- Ag$_4$ZrSe$_4$ (I$\bar{4}$2m): r²SCAN+rVV10 electrons per atom (filled shells, Ag 4d) 9.8, band centre from the valence band top (filled shells, Ag 4d) -3.52 eV, electrons per atom (filled shells, Zr 4d) 3.0, electrons per atom (filled shells, Se 4p) 4.7, band centre from the valence band top (filled shells, Se 4p) -2.75 eV
- Ni$_{12}$IrPt$_3$ (P4/mmm): r²SCAN electrons per atom (filled shells, Ni 3d) 8.7, band centre from the Fermi level (filled shells, Ni 3d) -2.29 eV, electrons per atom (filled shells, Ir 5d) 8.1, band centre from the Fermi level (filled shells, Ir 5d) -3.43 eV, electrons per atom (filled shells, Pt 5d) 9.1, band centre from the Fermi level (filled shells, Pt 5d) -3.95 eV
- SrAu$_2$Ge$_2$ (I4/mmm): r²SCAN electrons per atom (filled shells, Au 5d) 9.7, band centre from the Fermi level (filled shells, Au 5d) -4.99 eV, electrons per atom (filled shells, Ge 4s) 1.6, band centre from the Fermi level (filled shells, Ge 4s) -8.77 eV, electrons per atom (filled shells, Ge 4p) 3.3, band centre from the Fermi level (filled shells, Ge 4p) -3.38 eV
- V$_2$NiAu (P4/mmm): r²SCAN electrons per atom (filled shells, V 3d) 4.0, band centre from the Fermi level (filled shells, V 3d) -1.56 eV, electrons per atom (filled shells, Ni 3d) 8.8, band centre from the Fermi level (filled shells, Ni 3d) -1.96 eV, electrons per atom (filled shells, Au 5d) 9.5, band centre from the Fermi level (filled shells, Au 5d) -5.82 eV
- Rb$_2$LiPuI$_5$ (Cmc2$_1$): r²SCAN+U electrons per atom (filled shells, Rb 4p) 6.0, band centre from the valence band top (filled shells, Rb 4p) -12.76 eV, electrons per atom (filled shells, Pu 6d) 1.4, electrons per atom (filled shells, Pu 5f) 6.0, band centre from the valence band top (filled shells, Pu 5f) -0.41 eV, electrons per atom (filled shells, I 5p) 5.5
- Rh$_2$In$_2$Ga (Immm): r²SCAN electrons per atom (filled shells, Rh 4d) 8.4, band centre from the Fermi level (filled shells, Rh 4d) -2.61 eV, electrons per atom (filled shells, In 5s) 1.0, band centre from the Fermi level (filled shells, In 5s) -5.95 eV, electrons per atom (filled shells, In 5p) 1.9, band centre from the Fermi level (filled shells, In 5p) -3.61 eV
- C$_8$H$_2$Br$_4$S$_2$ (C2/c): r²SCAN+rVV10 electrons per atom (filled shells, C 2p) 3.0, electrons per atom (filled shells, H 1s) 0.7, band centre from the valence band top (filled shells, H 1s) -6.94 eV, electrons per atom (filled shells, S 3p) 3.8, band centre from the valence band top (filled shells, S 3p) -4.17 eV, electrons per atom (filled shells, Br 4p) 5.0
- SrCa$_2$In$_2$Ge (Cmcm): r²SCAN electrons per atom (filled shells, In 5s) 1.4, band centre from the Fermi level (filled shells, In 5s) -5.15 eV, electrons per atom (filled shells, In 5p) 2.8, band centre from the Fermi level (filled shells, In 5p) -1.53 eV, electrons per atom (filled shells, Ge 4s) 1.6, band centre from the Fermi level (filled shells, Ge 4s) -7.92 eV
- Fe$_6$NiPt$_5$ (Immm): r²SCAN electrons per atom (filled shells, Fe 3d) 6.5, band centre from the Fermi level (filled shells, Fe 3d) -3.23 eV, electrons per atom (filled shells, Ni 3d) 8.8, band centre from the Fermi level (filled shells, Ni 3d) -2.09 eV, electrons per atom (filled shells, Pt 5d) 9.0, band centre from the Fermi level (filled shells, Pt 5d) -3.84 eV
- Ag2SnAsTe4 (P2/m): r²SCAN+rVV10 electrons per atom (filled shells, Ag 4d) 9.8, band centre from the Fermi level (filled shells, Ag 4d) -4.52 eV, electrons per atom (filled shells, Sn 5s) 1.7, band centre from the Fermi level (filled shells, Sn 5s) -6.88 eV, electrons per atom (filled shells, Sn 5p) 2.1, electrons per atom (filled shells, As 4s) 1.9
- Ca$_2$BiAs (P4/mmm): r²SCAN+rVV10 electrons per atom (filled shells, As 4p) 4.6, band centre from the Fermi level (filled shells, As 4p) -2.30 eV
- PtZn$_2$Ga$_8$ (C2/m): r²SCAN electrons per atom (filled shells, Pt 5d) 9.0, band centre from the Fermi level (filled shells, Pt 5d) -4.17 eV, electrons per atom (filled shells, Zn 3d) 9.9, band centre from the Fermi level (filled shells, Zn 3d) -7.89 eV, electrons per atom (filled shells, Ga 4s) 1.2, band centre from the Fermi level (filled shells, Ga 4s) -6.19 eV